Calculated properties

Crystal  Space group  Theory  Density of states within about 0.4 eV of the Fermi level [states/eV per atom]
Bi1 La1 Sb1 Y1  #160  N12  0.250